First-principles data

Si2Bi2Se (P-1) by r2SCAN+rVV10 → net moment 0.0 μB per atom